First-principles data

Compound	Case	Theory	Shortest sulfur-copper distance [Å]	Bader charge on the sulfur solute [e]	Grain boundary expansion relative to the clean boundary, measured along the boundary normal [Å]
S at the Σ5 (210)[001] symmetric tilt grain boundary in fcc Cu	substituting for Cu, 3.5 solute atoms per nm²	r2SCAN meta-GGA	2.24	-0.81	0.07